Simulation summary

Within DFT (LDA), CoSnSb₂ in R3m, no. 160 is found to have a formation energy of 0.24 eV per atom.